Computed values

Calculations on NbS4 in P4/mcc with DFT (r2SCAN) yield a net spin moment of 0.00 μB per atom.
With DFT (r2SCAN), we obtain for MnAlSi in I4mm a net spin moment of 0.00 μB per atom.
With DFT (r2SCAN), we obtain for CaIn4Sn4 in I4/mmm a net spin moment of 0.00 μB per atom.
Calculations on Mn2HfO6 in P-31m with r²SCAN+U yield a net spin moment of 0.00 μB per atom.
With DFT (r2SCAN), we obtain for Ba2OsIr3B4 in P-4m2 a net spin moment of 0.00 μB per atom.
Calculations on Tl2CdSnTe4 in I-42m with DFT (r2SCAN) yield a net spin moment of 0.00 μB per atom.
With r²SCAN+rVV10, we obtain for Sr3ON4 in I4/mmm a net spin moment of 0.00 μB per atom.
Calculations on Li12Ca2La2Te3 in P4/nmm with DFT (r2SCAN) yield a net spin moment of 0.00 μB per atom.
With DFT (r2SCAN), we obtain for Li5Cu2Ge2 in P-3m1 a net spin moment of 0.00 μB per atom.
With r²SCAN+rVV10, we obtain for Li5Sn2Bi in P4/mmm a net spin moment of 0.00 μB per atom.
Calculations on BaOs2Si2 in Fddd with revTPSS yield a net spin moment of 0.00 μB per atom.
Calculations on Ga3AlGeTe4 in P1 with r²SCANh yield a net spin moment of 0.00 μB per atom.
With r²SCAN+U, we obtain for ZnCoAl4O8 in F-43m a net spin moment of 0.00 μB per atom.
With r²SCAN+D4, we obtain for mercury(II) metavanadate in Cmce a net spin moment of 0.00 μB per atom.
With r²SCAN+rVV10, we obtain for Mg2Hf2OHF13 in P1 a net spin moment of 0.00 μB per atom.
With r²SCAN+rVV10, we obtain for Be4SeS3 in P-43m a net spin moment of 0.00 μB per atom.
With DFT (PBEsol), we obtain for ScPt2Ge in Cmcm a net spin moment of 0.00 μB per atom.
With DFT (r2SCAN), we obtain for YAG (yttrium aluminum garnet) in Ia-3d a net spin moment of 0.00 μB per atom.
Calculations on CuGeSiP3 in Cm with hybrid DFT (HSE06) yield a net spin moment of 0.00 μB per atom.
With DFT (PBEsol), we obtain for Pb2Se7O16 in P1 a net spin moment of 0.00 μB per atom.
With r²SCAN+rVV10, we obtain for molybdic oxide in P-62m a net spin moment of 0.00 μB per atom.
Calculations on Hf4Ru7As6 in P2_1/m with DFT (r2SCAN) yield a net spin moment of 0.00 μB per atom.
Calculations on CaNiAl4As2 in R-3m with DFT (r2SCAN) yield a net spin moment of 0.00 μB per atom.
With DFT (r2SCAN), we obtain for WRe6Pt in P-6m2 a net spin moment of 0.00 μB per atom.